Simulation summary

Cd2Zn3SSe4 (Cm) | MACE-MPA-0 (machine-learned potential) | Debye temperature ΘD from the average sound velocity 226.4 K